Calculated properties

NiB (Cmcm) by RPA on RPBE's orbitals, for r2SCAN+rVV10's lowest face => surface energy in the random phase approximation 1.81 J m⁻²
Sr3Mg16 (P63/mmc, no. 194), (20-21) face by r2SCAN => surface energy σ 0.74 J m⁻²
NaBiTe2 (I41/amd, no. 141) by r2SCAN => calculated band gap E_g 0.58 eV
ordered SnTe0.875S0.125 (R3m, no. 160) by r2SCAN+rVV10 => magnetic moment 0.00 μ_B/atom
Ta2W2O11 (R-3m, no. 166) by r2SCAN+rVV10 => magnetic moment 0.00 μ_B/atom
Ra2ZrS4 (I4/mmm, no. 139) by r2SCAN => formation energy from the elements -2.19 eV/atom
Al2MoO6 (P42/mnm, no. 136), elements: metals by r2SCAN+U => lowest energy change on exchanging the positions of two dissimilar atoms 1.34 eV
MgCd2S3 (Cmc21, no. 36) by HSE06 => calculated band gap E_g 2.93 eV